crystal  symmetry  system  functional  surface energy per unit area [J/m2]
MgCd3Se4(211)  #215  -  r²SCAN  0.58
Fe5Sn  P-3m1  (0001) surface  r2SCAN+rVV10  1.93
Y2Ni2In(041)  #65  no spin  r²SCAN  1.25
ZrMnFe(302)  #38  -  r²SCAN  2.17
Mg3CdS4(210)  #215  -  r2SCAN+rVV10  0.96
strontium diarsenate(010)  #12  -  r²SCAN  0.70
Sr2Ga  Pnma  (100) surface  r2SCAN+rVV10  0.60
Zr2CuSi4  Cmcm  (170) surface  r2SCAN+rVV10  1.93
Mn2AlCr3Se8(02-21)  #166  -  r²SCAN  0.74
GeBrF3(113)  #36  -  r2SCAN+rVV10  0.12
gamma-molybdenum monocarbide(30-31)  #187  -  r²SCAN  3.48
GeIrS  P21/c  (100) surface  r²SCAN  0.78